First-principles data

[hybrid DFT (HSE06)] BiFeB2O6 (space group R-3) (remark: not the ground state): calculated band gap E_g = 2.96 eV
[SevenNet-l3i5 (machine-learned potential)] ordered Cs0.5Rb0.5ZnI3 (space group Cm): ΔH_f = -1.12 eV/atom
[DFT (PBEsol)] Co3Ag2Cu (space group C2/m): density = 9.843 g cm⁻³, mean nearest-neighbour distance = 2.493 Å, lattice parameter a = 8.525 Å, b = 2.640 Å, lattice parameter c = 7.445 Å, lattice parameter β (conventional cell) = 113.3 °
[DD-r2SCANH] Ba2SrMoO6 (space group Fm-3m): calculated band gap E_g = 4.23 eV
[DD-r2SCANH+SOC] ordered SrLaAgSe0.5S2.5 (space group Cm): calculated direct gap E_g,dir = 2.421 eV
[DFT (PBEsol)] ordered Ta1.5Nb2.5Al0.5Ga0.5Ge (space group P1): ΔH_f = -0.33 eV/atom
[DFT (r2SCAN)] Co2STe (space group P-4m2): density = 6.577 g cm⁻³, mean nearest-neighbour distance = 2.186 Å, lattice parameter a = 3.874 Å, lattice parameter c = 4.670 Å, average distance from the Co site to its 2 nearest neighbors = 2.085 Å
[DFT-LDA] Pt2CuAl2 (space group P3m1): D(E) averaged from about 0.2 eV below to about 0.2 eV above E_F = 0.450 states/eV per atom